- a-SiO2 slab with 4.1 surface OH per nm², reaction O-H* + Ru(tmm)(CO)3 → O-Ru(CO)3(tmm·H)* (Ru(tmm)(CO)3 = tricarbonyl(trimethylenemethane)ruthenium) at a full inhibitor layer of (dimethylamino)trimethylsilane (bound by SiMe3(NMe2) + H* → SiC3H9* + C2H7N; 2.8 per nm²), less one molecule per cell,, 1.45 nm² cell, gas at 10 Pa: transition-state theory on rev-vdW-DF2//r2SCAN+rVV10 (remark: not checked against measurements; one patch of a glass that a learned potential made; the slab has a lower form; with estimated vibrations) Arrhenius activation energy of the reaction from the adsorbed state at 250 °C 1.57 eV, log10 of the rate constant from the adsorbed state in s⁻¹ at 250 °C -3.2, log10 of the back-reaction rate constant in s⁻¹ at 250 °C 2.9, lg(rf / s⁻¹) per site, reverse reaction excluded, T = 250 °C -12.6